Computed values

Compound, Symmetry, System, Theory, Remark, Result
NTa, P6̄m2, "solute In atoms, Δμi ≤ 0 and vacancy E_f ≥ 0 as the only bounds on the rich limits, no limits from other compounds", optB86b-vdW on r2SCAN geometries, not checked against measurements, "Q_int (equilibrium, Ta-rich, from the most stable site) 13.34 eV; Q_int (equilibrium, N-rich, from the most stable site) 16.01 eV"
NTi₂, P4₂/mnm, "solute Fe atoms, Δμi ≤ 0 and vacancy E_f ≥ 0 as the only bounds on the rich limits, no limits from other compounds", PBEsol on r2SCAN geometries, not checked against measurements, "Q_int (equilibrium, Ti-rich, from the most stable site) 1.49 eV; Q_int (equilibrium, N-rich, from the most stable site) 3.50 eV"
MoSi₂, I4/mmm, "solute Ga atoms, Δμi ≤ 0 and vacancy E_f ≥ 0 as the only bounds on the rich limits, no limits from other compounds", RPBE on r2SCAN geometries, not checked against measurements; may not be converged with the cell's size; this route is in doubt, "Q_int (equilibrium, Mo-rich, from the most stable site) 5.97 eV; Q_int (equilibrium, Si-rich, from the most stable site) 5.28 eV"